DFT results

In$_{2}$Al$_{5}$Ga$_{3}$Sb$_{10}$ (space group Pm); GGA-PBEsol; mixing energy relative to InGa$_{4}$Sb$_{5}$ and InAl$_{4}$Sb$_{5}$ in the R3m structure: 2.889 meV/atom
InAlGa3Sb5 (space group Pm); DFT-LDA; mixing energy relative to InGa$_{4}$Sb$_{5}$ and InAl$_{4}$Sb$_{5}$ in the R3m structure: 2.004 meV/atom